First-principles data

Calculations on an O atom (bonded to 2 In and 1 Zn; 3.41 Å from the defect) at interstitial H (charge +1; as a hydroxyl; nearest metals Ga at 2.5 Å, Zn at 2.6 Å, In at 2.7 Å, In at 2.9 Å and In at 3.1 Å) in amorphous 3:1:1 indium-gallium-zinc oxide with r²SCAN (remark: not checked against measurements; a learned potential made the glass; without the cell's charged background, about 0.2 eV higher per unit of positive charge; with the core hole its sign may differ) yield an initial-state O 1s binding-energy shift (relative to its element's mean in the defect-free film) of -0.33 eV and an initial-state O 1s binding-energy shift (relative to the same atom without the defect) of 0.04 eV.

Calculations on an O atom (bonded to 1 In, 1 Ga and 1 Zn; to 1 In, 2 Ga and 1 Zn without the defect; 2.63 Å from the defect) at an O vacancy holding one H (charge +1; as H on metal; the missing O was bonded to 1 In, 1 Ga and 1 Zn; nearest metals Zn at 2.0 Å, Ga at 2.0 Å, In at 2.5 Å, Ga at 2.7 Å and Ga at 3.1 Å) in non-crystalline InGaZnO4 with r²SCAN (remark: not checked against measurements; a learned potential made the glass; without the cell's charged background, about 0.2 eV higher per unit of positive charge; with the core hole its sign may differ) yield an initial-state O 1s binding-energy shift (relative to its element's mean in the defect-free film) of 0.09 eV and an initial-state O 1s binding-energy shift (relative to the same atom without the defect) of 0.13 eV.

With r²SCAN, we obtain for an O atom (bonded to 3 In and 1 Ga; 3.86 Å from the defect) (the higher in shift of 2 such) at interstitial H (charge -1; as a hydroxyl; nearest metals Ga at 2.3 Å, In at 2.6 Å, Ga at 2.7 Å, In at 3.0 Å and Ga at 3.5 Å) in a-InGaO (In:Ga = 2:1) (remark: not checked against measurements; a learned potential made the glass; it may ionize in a larger cell; metals trap two of the electrons, and in HSE06 such forms are almost never as stable as charge +1; includes a lasting rearrangement of the glass; without the cell's charged background, about 0.2 eV higher per unit of positive charge; with the core hole its sign may differ) an initial-state O 1s binding-energy shift (relative to its element's mean in the defect-free film) of 0.27 eV and an initial-state O 1s binding-energy shift (relative to the same atom without the defect) of -0.03 eV.

With r²SCAN, we obtain for an O atom (bonded to 1 In and 2 Ga; 3.08 Å from the defect) at an O vacancy (charge 0; the missing O was bonded to 1 In and 3 Ga; nearest metals In at 1.8 Å, Ga at 1.9 Å, Ga at 2.3 Å, Ga at 2.3 Å and Ga at 3.2 Å) in a-InGaO (In:Ga = 1:2) (remark: not checked against measurements; a learned potential made the glass; with the core hole its sign may differ) an initial-state O 1s binding-energy shift (relative to its element's mean in the defect-free film) of -0.15 eV and an initial-state O 1s binding-energy shift (relative to the same atom without the defect) of -0.17 eV.

Calculations on an O atom (bonded to 1 In, 1 Ga and 1 Zn; 2.72 Å from the defect) at an O vacancy holding one H (charge -1; as H on metal; the missing O was bonded to 2 In and 1 Zn; nearest metals In at 2.0 Å, Zn at 2.3 Å, In at 2.5 Å, Ga at 2.8 Å and Ga at 3.4 Å) in amorphous In-Ga-Zn oxide (In:Ga:Zn = 3:2:1) with r²SCAN (remark: not checked against measurements; a learned potential made the glass; it may ionize in a larger cell; metals trap two of the electrons, and in HSE06 such forms are almost never as stable as charge +1; without the cell's charged background, about 0.2 eV higher per unit of positive charge; with the core hole its sign may differ) yield an initial-state O 1s binding-energy shift (relative to its element's mean in the defect-free film) of -0.18 eV and an initial-state O 1s binding-energy shift (relative to the same atom without the defect) of 0.47 eV.